RuLaBa₂O₆ (P1̄, #2), under an applied pressure of 4 GPa by PBEsol+DMFT (remark: not the ground state) => largest lasting moment of a d shell in the paramagnet 2.369 μB, largest instantaneous moment of a d shell 2.683 μB
TiAg2Ga (P63/mmc) by PBEsol+DMFT => largest lasting moment of a d shell in the paramagnet 0.364 μB, largest instantaneous moment of a d shell 1.744 μB, mass enhancement of the quasiparticles 1.307
ordered ScZr₀.₅Ti₀.₅Cu₄ (I4/mmm, #139), using the Sc₂ZrTiAg₈ cell parameters by PBEsol+DMFT => largest lasting moment of a d shell in the paramagnet 0.788 μB, largest instantaneous moment of a d shell 1.787 μB, mass enhancement of the quasiparticles 1.525
L12 Pt₃V by PBEsol+DMFT => largest lasting moment of a d shell in the paramagnet 1.356 μB, largest instantaneous moment of a d shell 2.219 μB, mass enhancement of the quasiparticles 2.082
Pd₇Sb (Fm3̄m, #225) by PBEsol+DMFT => largest lasting moment of a d shell in the paramagnet 0.096 μB, largest instantaneous moment of a d shell 0.696 μB, mass enhancement of the quasiparticles 1.124
YZrCo3Al (R3m) by PBEsol+DMFT => largest lasting moment of a d shell in the paramagnet 0.178 μB, largest instantaneous moment of a d shell 1.445 μB, mass enhancement of the quasiparticles 1.308
TaVC (R3m, #160) by PBEsol+DMFT => largest lasting moment of a d shell in the paramagnet 0.232 μB, largest instantaneous moment of a d shell 1.808 μB, mass enhancement of the quasiparticles 1.168
MnAlF5 (Immm), +2.4% biaxial strain in the (100) plane by PBEsol+DMFT => largest lasting moment of a d shell in the paramagnet 4.934 μB, largest instantaneous moment of a d shell 4.940 μB